Computed values

HfSSe (space group P6$_3$mc)
functional: PBE
calculated E$_g$: 0.56 eV

GeSSe, sheet
functional: r2SCAN
calculated E$_g$: 0.44 eV

tantalum niobium carbide Ta$_5$NbC$_3$ (space group Cm)
functional: PBEsol
calculated E$_g$: 0.00 eV

strontium titanium oxide SrTiO$_3$ (space group R3m)
functional: PBEsol
calculated E$_g$: 2.09 eV
experiment: SrTiO3 (perovskite): band gap 3.2 eV (n-type anode, band-gap light photon energy)

aluminum tantalum oxide AlTaO$_4$ (space group Cmc2$_1$), pressurized to 10 GPa
functional: r2SCAN
calculated E$_g$: 3.44 eV

InI (space group Fm-3m)
functional: r2SCAN
calculated E$_g$: 1.46 eV

MgCoTe2 (space group P-4m2)
functional: revPBE
remark: not the ground state
calculated E$_g$: 0.00 eV

hexagonal-diamond Ge (space group P63/mmc), +2.4% biaxial strain in the (0001) plane, other dimensions held
functional: LDA
calculated E$_g$: 0.00 eV

CaTaO3 (space group Pm-3m)
functional: WC
calculated E$_g$: 0.00 eV

Si-XII, +1% (0001) biaxial strain
functional: PBEsol
calculated E$_g$: 0.00 eV
experiment: Si (Fd-3m): band gap 1.12 eV (298 K, undoped)

w-BN (space group P6$_3$mc), +2.4% strain along the [1-100] axis, no transverse cell relaxation
functional: revPBE
calculated E$_g$: 5.32 eV
experiment: unstrained BN (phase not stated): band gap 6.4 eV (300 K, indirect)

lithium palladium gallium chloride LiPdGaCl$_6$ (space group P-31c)
functional: WC
calculated E$_g$: 0.00 eV